Computed values

According to r²SCAN+rVV10, tricarbonyl(trimethylenemethane)ruthenium adsorbed on a full inhibitor layer of ethanethiol (bound by EtSH → C2H5S* + ½ H2; 6.3 per nm²), less one molecule per cell, on bare Ru(0001) (1.57 nm² cell) (remark: not checked against measurements) has a non-dissociative adsorption energy (negative if bound) of -0.52 eV.